We ran HSE06 on r2SCAN geometries on an In atom (bonded to 5 O; 2.73 Å from the defect) at interstitial H (charge +1; as a hydroxyl; nearest metals In at 2.6 Å, In at 2.7 Å, In at 2.7 Å, Zn at 2.7 Å and Zn at 3.6 Å) in low-density a-InGaZnO$_{4}$ (ρ = 5.24 g/cm³) (remark: such values missed their lab check, which had only other elements; a learned potential made the glass) and found that its ¹¹⁵In quadrupole coupling C_Q (eQV_zz/h) is 212 MHz.